Calculated properties

Q: What does DFT (LDA) give for orthorhombic HfTa2C (Cmcm, #63) (remark: doubtful: it includes the strain energy of another functional's geometry)?
A: The ΔE relative to the Cmmm ordered structure (67% unlike pairs) is 125.7 meV atom⁻¹.